DFT results

- trigonal ordered ZrS0.5Se0.5Te in P3m1, uniaxial strain ε = -1% along [11-20]: rev-vdW-DF2 N(E) within ~0.2 eV of E_F 0.259 states/eV per atom, strain energy per atom 0.788 meV per atom, longitudinal stress in uniaxial tension (+) or compression (−) -0.818 GPa
- orthorhombic CoPt2NiAl4 in Cmmm: r2SCAN meta-GGA N(E) within ~0.2 eV of E_F 0.444 states/eV per atom
- rhombohedral Cu2Ni3Sn2 in R-3m, at the lattice parameters of Au2Ni3Sn2: r2SCAN meta-GGA N(E) within ~0.2 eV of E_F 0.499 states/eV per atom
- hexagonal YHfPt4Zn2 in P-6m2: MS2 N(E) within ~0.2 eV of E_F 0.394 states/eV per atom
- tetragonal Ca4AuCu in I422, +1% isotropic strain within the (001) plane: DFT (PBEsol) N(E) within ~0.2 eV of E_F 0.735 states/eV per atom, strain energy per atom 1.245 meV per atom, mean in-plane stress σ_∥ (positive = tensile) 0.660 GPa
- tetragonal ordered HgS0.8Se0.2 in I4/mmm, at the lattice parameters of Pb5S4Se: BEEF-vdW N(E) within ~0.2 eV of E_F 0.791 states/eV per atom
- MgYRh4 in F-43m: TM N(E) within ~0.2 eV of E_F 0.807 states/eV per atom
- cubic Be5Co in F-43m: TPSS N(E) within ~0.2 eV of E_F 0.460 states/eV per atom
- monoclinic PdNb2S6 in C2/m: optB86b-vdW N(E) within ~0.2 eV of E_F 0.170 states/eV per atom
- ZrAuAl in P63mc, on the lattice of ZrAuGa: r²SCAN-L N(E) within ~0.2 eV of E_F 0.293 states/eV per atom
- Ba2Rh2Si3Ge3 in C2, -0.75% uniaxial strain along [001]: rSCAN N(E) within ~0.2 eV of E_F 0.400 states/eV per atom
- tetragonal TiTa2W in P4/mmm, at the lattice parameters of TiTa2Cr: DFT (PBEsol) N(E) within ~0.2 eV of E_F 1.296 states/eV per atom, Fermi-surface average of v_F 4.322 10⁵ m/s
- ScZrW4 in F-43m, -2.25% biaxial strain in the (111) plane: r2SCAN meta-GGA N(E) within ~0.2 eV of E_F 0.647 states/eV per atom, strain energy per atom 21.58 meV per atom, mean in-plane stress σ_∥ (positive = tensile) -8.616 GPa
- cubic VTaNbIr in F-43m, at the lattice parameters of TiTaNbIr: DFT (PBEsol) N(E) within ~0.2 eV of E_F 0.627 states/eV per atom
- trigonal ScHfN in P3m1: r²SCAN-L N(E) within ~0.2 eV of E_F 0.722 states/eV per atom, Fermi-surface average of v_F 2.756 10⁵ m/s
- Ta3Pd in Pm-3n: HISS+SOC N(E) within ~0.2 eV of E_F 0.751 states/eV per atom
- rhombohedral Ca2Co3Ag in R-3m: WC N(E) within ~0.2 eV of E_F 0.807 states/eV per atom, spin polarization P close to the Fermi level -54.96 %, maximum local spin moment 1.439 μB
- MnCo2Pd in P4mm: AM05 N(E) within ~0.2 eV of E_F 0.787 states/eV per atom, Fermi-surface average of v_F 2.947 10⁵ m/s, spin polarization P close to the Fermi level -38.68 %, maximum local spin moment 3.394 μB
- Zr4NiSn in I422, on the lattice of Zr4NiGe: r2SCAN meta-GGA N(E) within ~0.2 eV of E_F 1.042 states/eV per atom, Drude ħω_p (rms average over x, y and z) 2.786 eV, ab-plane unscreened plasma frequency 2.595 eV, free-carrier plasma energy in the c direction 3.134 eV, ⟨ρλ⟩ (orientational average) 17.35 10⁻¹⁶ Ω m², in-plane ρλ product 18.81 10⁻¹⁶ Ω m²
- rock-salt InN: optB88-vdW N(E) within ~0.2 eV of E_F 0.066 states/eV per atom
- rhombohedral SrCaNiGa in R3m: HISS+SOC N(E) within ~0.2 eV of E_F 0.656 states/eV per atom, Fermi-surface average of v_F 4.911 10⁵ m/s
- hexagonal Mg4IrPdIn2 in P-6m2: optB88-vdW N(E) within ~0.2 eV of E_F 0.506 states/eV per atom
- Nb4TaMo3 in P4/mmm: HSE06 hybrid DFT N(E) within ~0.2 eV of E_F 0.729 states/eV per atom
- hexagonal MgLi5 in P-62m: r2SCAN meta-GGA N(E) within ~0.2 eV of E_F 0.434 states/eV per atom